Calculated properties

| Compound | Case | Theory | Remark | Result |
|---|---|---|---|---|
| the aqueous cleavage of the Ge-Ge bond of Ge(GeH3)(OH)2-GeH3 (a cluster model of germanium) by F⁻ | 2 further explicit waters, etchant at 1 mol/L, associative path | LC-ωPBE-D3(BJ)/SMD//B3LYP-D4 | this method missed its lab check | ΔG(separated reactants → reactant complex) at 25 °C 15.8 kJ/mol; Gibbs free energy of the first transition state (Ge-F bond formation) relative to the separated reactants at 25 °C 38.8 kJ/mol; ΔG of the first intermediate (adduct) vs. separated reactants at 25 °C 41.2 kJ/mol; Gibbs free energy of TS2 (Ge–Ge bond cleavage) relative to the separated reactants at 25 °C 112.4 kJ/mol; Gibbs free energy of the second intermediate (bond cleaved, new group on the central atom) relative to the separated reactants at 25 °C 101.1 kJ/mol; Gibbs free energy change at 25 °C from the isolated reactants to the third transition state (transfer of hydrogen) 119.0 kJ/mol |
| cleavage of the Si-N bond of SiF2-NH in ring SiF2NH(SiH2NH), a cluster model of silicon nitride, by HF plus H3O⁺ in water | microsolvated by 3 additional H2O, c(preassociated etchant) = 1 mol/L, associative path | DLPNO-CCSD(T)/CBS//B3LYP-D4 plus ωB97M-V/SMD solvation | this method missed its lab check | ΔG(separated reactants → reactant complex) at 25 °C 25.6 kJ/mol; ΔG of the first intermediate (adduct) vs. separated reactants at 25 °C -85.5 kJ/mol; free energy of intermediate 2 (an adduct) with respect to the isolated reactants at 25 °C -83.5 kJ/mol; ΔG(separated reactants → product complex) at 25 °C -143.4 kJ/mol |
| the aqueous cleavage of the Al-O bond of Al(OH)2(H2O)-OAl(OH)2(H2O) (a cluster model of Al2O3) by HBr | 3 further explicit waters, etchant at 1 mol/L, its parts already together, direct path with no adduct | ωB97M-V/SMD//B3LYP-D4 | this method missed its lab check; includes the metal's uptake of water; the metal may hold too few waters; forms with a further bridge, which can be much lower, were left out | ΔG(separated reactants → reactant complex) at 25 °C -50.8 kJ/mol; ΔG(separated reactants → product complex) at 25 °C -17.5 kJ/mol |
| aqueous-phase scission of the silicon–oxygen bond in Si(OSiH3)F2-OSiH3 (a molecular model for SiO2) by H3PO4 | 1 extra explicit H2O, etchant concentration 1 mol/L, stepwise via adduct | ωB97M-V/C-PCM//B3LYP-D4 | this method missed its lab check | ΔG(separated reactants → reactant complex) at 25 °C 29.7 kJ/mol; Gibbs free energy of the first transition state (Si-O bond formation) relative to the separated reactants at 25 °C 38.7 kJ/mol; ΔGIM relative to the sum of the isolated reactants (adduct intermediate, T = 25 °C) 33.0 kJ/mol; Gibbs free energy of TS2 (Si–O bond cleavage with H transfer) relative to the separated reactants at 25 °C 57.0 kJ/mol; ΔG(separated reactants → product complex) at 25 °C 43.8 kJ/mol |